* Cu1 Pt2 Ta1 (Pmmm, #47): r2SCAN (remark: without LO-TO splitting) maximum zone-center phonon frequency (no LO-TO splitting) 189 cm⁻¹
* ordered AlAs0.75Sb0.25 (Pmm2, #25), at 6 gigapascals: PBEsol min. optical phonon freq. at Γ (imag. as negative) 52.73 cm⁻¹, directionally averaged lattice thermal conductivity κL at room temperature 25.16 W/m-K, mean phonon thermal conductivity κph at room temperature, excluding phonon-isotope scattering 25.39 W/m-K
* Cd4Hg2Se2TeS3 (C2): PBEsol atomic volume 27.5 Å3/atom
* Ge3C (P3m1), -1.6% biaxial strain in the (10-10) plane: r2SCAN+rVV10 atomic volume 16.8 Å3/atom
* ordered In0.25Ga0.5Al0.25Sb (P3m1, #156): PBEsol isotropic shear modulus μ (Hill approximation) 25.47 GPa, modulus of elasticity (Hill average) 64.98 GPa, C11 84.64 GPa, C12 33.63 GPa, C13 24.45 GPa, C33 100.7 GPa
* Co1 Cu1 P1 (F-43m, #216): r2SCAN atomic volume 12.1 Å3/atom
* Ge1 Si2 (I41/amd, #141), at 1 gigapascals: HSE06 calculated Eg^dir 1.067 eV
* Cd2 Se1 Te2 Zn1 (P3m1, #156): WC (remark: doubtful: it includes the strain energy of another functional's geometry) E_form -0.44 eV per atom
* BaCa3Zn4Ge4 (C2/m), -2.4% uniaxial strain along [001]: PBEsol min. optical phonon freq. at Γ (imag. as negative) 51.15 cm⁻¹
* NbVAg8 (Cmmm): PBEsol DOS within ~0.2 eV of EF 0.588 states/eV per atom, isotropic shear modulus μ (Hill approximation) 37.07 GPa, modulus of elasticity (Hill average) 102.0 GPa, Poisson's ratio νH in the Hill approximation 0.376, polycrystalline longitudinal sound velocity 4.259 km s⁻¹, speed of sound (shear waves, polycrystal) 1.901 km s⁻¹
* SrCaZr2O6 (Imm2): PBEsol electron effective mass m* 0.71 m₀
* ordered KCaI0.5Br2.5 (Amm2, #38): r2SCAN atomic volume 33.8 Å3/atom
* Ag4Sn (I4/m): MACE-MPA-0 (machine-learned potential) E_form -0.02 eV per atom
* Fe1 Pb2 (P42/mnm, #136): r2SCAN (remark: not the ground state; without LO-TO splitting) maximum zone-center phonon frequency (no LO-TO splitting) 216 cm⁻¹
* AlPGeS (P3m1): LDA mh* (harmonic average over directions) 0.359 m₀, isotropic shear modulus μ (Hill approximation) 22.15 GPa, modulus of elasticity (Hill average) 54.96 GPa, C11 134.3 GPa, C12 31.16 GPa
* S2 Se1 Y2 (C2/c, #15): PBEsol atomic volume 26.3 Å3/atom